Crystal & Space group & Case & Method & Remark & Result \\
\hline
K2RbH2F & #139 & - & DFT-LDA & - & volume per atom 19.9 A^3/atom \\
SnMn2O4 & #65 & - & PBEsol+SOC & - & m_e* 0.35 m_e \\
InKO2 & #166 & keeping the KLuO2 lattice & SevenNet-l3i5 (machine-learned potential) & - & lowest zone-centre optic mode frequency (negative when imaginary) 97.46 1/cm \\
Pd2Mg3Ca2 & #12 & - & HSE & without LO-TO splitting & highest-frequency Γ mode without LO–TO splitting 263 1/cm \\
Li2ZnThTe4 & P2/m & - & PET-OMat-S (machine-learned potential) & without LO-TO splitting & highest-frequency Γ mode without LO–TO splitting 267 1/cm \\
Nb2ScLaO8 & #82 & - & r²SCAN & - & volume per atom 12.5 A^3/atom \\
Hf3N2O3 & #63 & keeping the Ti3N2O3 lattice & HSE & - & calculated bandgap 4.56 eV \\
MoHfS2Te2 & #187 & - & HSE & doubtful: it includes the strain energy of another functional's geometry & ΔE_f -0.92 eV per atom \\
ZnCa2NAs & #11 & - & r²SCAN & - & calculated bandgap 1.02 eV \\
WBaO3 & #221 & - & WC & - & volume per atom 13.1 A^3/atom \\
Al5PAsSb3 & #44 & under an applied pressure of 3 GPa & GGA-PBEsol & without LO-TO splitting & highest-frequency Γ mode without LO–TO splitting 401 1/cm \\
ZnBa2SeO6 & #225 & - & HSE & without LO-TO splitting & highest-frequency Γ mode without LO–TO splitting 691 1/cm \\
PdLiKF6 & #149 & - & r²SCAN & - & volume per atom 15.1 A^3/atom \\
SrHfO3 & R-3c & - & WC & - & volume per atom 13.5 A^3/atom \\
SrTeF6 & C2/m & - & PET-MAD-S 1.6 (machine-learned potential) & - & volume per atom 20.9 A^3/atom \\
GaAlPSb & Pmm2 & +1% biaxial strain in the (010) plane & SCAN0 & - & calculated bandgap 1.56 eV \\